Calculated properties

Zn4S3Cl2 (Pmn2_1) / r2SCAN+rVV10 / mean atomic volume 20.8 A^3/atom
LiSi2N3 (Cmc21) / LDA / mean atomic volume 9.5 A^3/atom
GaTaW8Se6S12 (P6_3/mmc) / r2SCAN+rVV10 / weighted surface energy of the Wulff shape 0.37 J m⁻² / fractional area of the dominant set of symmetry-equivalent faces on the Wulff polyhedron 82 % / flatness of the Wulff polyhedron 8.18 / equilibrium crystal shape (ECS) elongation 1
CaAg2SnO4 (C2/c) / r2SCAN+rVV10 / theoretical bandgap 1.43 eV
ScAl3O6 (R3), interstitial Cl / r2SCAN, against HSE06's band edges / depth of the donor charge transition level from the CBM 4.09 eV / acceptor transition level relative to the valence band maximum 3.05 eV / deepest defect transition level, from the nearer of the VBM and CBM 3.05 eV
Dy2NCl3 (Pbcn) / r2SCAN+rVV10 / self-trapping energy for holes 0.53 eV / energy of the self-trapped hole level above the valence band maximum 1.43 eV / hole hopping activation energy Ea 0.10 eV
Ba24InSb7(BO3)8 (P-3m1) / r2SCAN / bulk elastic modulus 47 GPa
Fe2W2MoO12 (Pbcn), element: O / r2SCAN+U / surface V_O formation energy 3.97 eV